In2PSb in No. 115, [100]–[001] shear strain: +1.2%; LDA; calculated Eg: 0.00 eV